{"formula": "GaNi12Sn3", "sg": "P4/mmm", "xc": "r2SCAN", "net spin moment with SOC [μB per formula unit]": 1.14}
{"formula": "Mg3Pd12Ti", "sg": "P4/mmm", "xc": "r2SCAN", "Ti 3d PDOS per atom integrated over occupied states": 2.6, "Ti 3d-band center vs. EF (occupied states) [eV]": -2.53, "Pd 4d PDOS per atom integrated over occupied states": 9.4, "Pd 4d-band center vs. EF (occupied states) [eV]": -2.69}
{"formula": "RaEuTa2O7", "sg": "Immm", "xc": "HSE06", "calculated lowest direct bandgap [eV]": 0.44}
{"formula": "caesium magnesium fluoride (CsMgF3)", "sg": "Pm-3m", "xc": "r2SCAN", "compression modulus [GPa]": 73}